Formula	System	Theory	Remark	Fermi level, counted upwards from the conduction band minimum, at which the ion takes two electrons and parts into a neutral O vacancy and a distant ion (charge +1) [eV]
F dopant at the O site of amorphous Ga-Zn-O with cation ratio Ga:Zn = 1:2	at an O site originally bonded to Zn at 1.90 Å, Zn at 1.92 Å, Zn at 1.95 Å, Zn at 2.04 Å	HSE06 (relaxed in HSE06)	a learned potential made the glass; not checked against measurements; one site in one model	0.12
fluorine-on-oxygen substitutional defect in InGaZnO₄ (amorphous, low density, 5.53 g/cm³)	at an O site originally bonded to Ga at 1.91 Å, Zn at 2.01 Å, Zn at 2.03 Å, Zn at 2.19 Å	HSE06 (relaxed in HSE06)	a learned potential made the glass; not checked against measurements; one site in one model	0.44
Cl on O's site in amorphous In-Ga-Zn oxide (In:Ga:Zn = 2:3:1)	at an O site originally bonded to Ga at 1.94 Å, Ga at 2.06 Å, In at 2.23 Å, In at 2.37 Å	DD-PBE0	a learned potential made the glass; not checked against measurements; one site in one model	0.41
F on O's site in amorphous In-Ga-Zn oxide (In:Ga:Zn = 2:1:1)	at an O site originally bonded to Zn at 1.91 Å, Zn at 1.95 Å, In at 2.18 Å, In at 2.28 Å	HISS	a learned potential made the glass; not checked against measurements; one site in one model	0.65
Cl_O defect in a-In-Ga-Zn-O with a cation ratio of In:Ga:Zn = 2:1:2	at an O site originally bonded to Zn at 1.88 Å, Ga at 2.07 Å, In at 2.16 Å, In at 2.34 Å	HSE06	a learned potential made the glass; not checked against measurements; one site in one model; includes a lasting rearrangement of the glass	0.79
F_O defect in a-In-Ga-Zn-O with a cation ratio of In:Ga:Zn = 1:3:6	at an O site originally bonded to Ga at 1.84 Å, Zn at 1.99 Å, Zn at 2.01 Å, Zn at 2.07 Å	HSE06	a learned potential made the glass; not checked against measurements; one site in one model	0.47